{"formula": "NiDyB4", "sg": "I4/mmm, #139", "xc": "r2SCAN meta-GGA", "vib. free energy (50 K) [meV per atom]": 89, "vib. free energy (100 K) [meV per atom]": 88, "vib. free energy (200 K) [meV per atom]": 81, "vib. free energy (298 K) [meV per atom]": 69, "vib. free energy (600 K) [meV per atom]": -2, "vib. free energy (1000 K) [meV per atom]": -147}
{"formula": "Ag3NbS4", "sg": "P-43m", "xc": "r2SCAN+rVV10", "mean on-site interatomic force constant (IFC) for Ag [N/m]": 68, "mean on-site interatomic force constant (IFC) for Nb [N/m]": 360, "mean on-site interatomic force constant (IFC) for S [N/m]": 146}
{"formula": "AlIn4AgSe8", "sg": "P-42m, #111", "xc": "r2SCAN and r2SCAN+rVV10", "max. EO coefficient r_ij [pm/V]": 5.58, "maximum electro-optic figure of merit n³r [pm/V]": 101, "maximum n³r/ε with ε along the applied field [pm/V]": 9.42}
{"formula": "HgP2", "sg": "R3m, #160", "xc": "r2SCAN and r2SCAN+rVV10", "n (E ⊥ c)": 4.434, "n_c": 3.322}